When SrSn2Cl6 (Pnma) is calculated with r²SCAN+rVV10, the formation energy per atom is -1.8 eV per atom.
We ran r2SCAN on CsCo2TaSe6 (Cm) (no spin) and found that its formation energy per atom is -0.7 eV per atom.
We ran r2SCAN on RbMg2As2H (I4mm) and found that its formation energy per atom is -0.6 eV per atom.
When LiBiSe2 (P3m1) is calculated with r2SCAN, the formation energy per atom is -0.8 eV per atom.
We ran r²SCAN+rVV10 on NaZnScTe3 (Cmcm) and found that its formation energy per atom is -1.1 eV per atom.
We ran r²SCAN+rVV10 on orthorhombic indium vanadate and found that its formation energy per atom is -2.3 eV per atom.
We ran r2SCAN on OsSbSe (P2_1/c) and found that its formation energy per atom is -0.2 eV per atom.
When KLiTe (P-6m2) is calculated with r²SCAN+rVV10, the formation energy per atom is -1.2 eV per atom.
We ran optB88-vdW on GeBrCl (Pc) and found that its formation energy per atom is -0.8 eV per atom.
When NbS2Br2 (C2/m) is calculated with optB86b-vdW, the formation energy per atom is -0.9 eV per atom.
When KNiAs (P4/nmm) is calculated with r²SCAN+rVV10, the formation energy per atom is -0.4 eV per atom.
When Sc2ZrReC4 (Immm) is calculated with r²SCAN+rVV10, the formation energy per atom is -0.5 eV per atom.